LaNaOS (P4/nmm, no. 129), on the lattice of LaAgOS; PBE; computed band gap 3.27 eV